Rb₅KAsBi (space group P3m1) by optB88-vdW (remark: doubtful: it includes the strain energy of another functional's geometry) -> mixing enthalpy with respect to P-6m2 K₆AsBi and P-6m2 Rb₆AsBi 6.913 meV atom⁻¹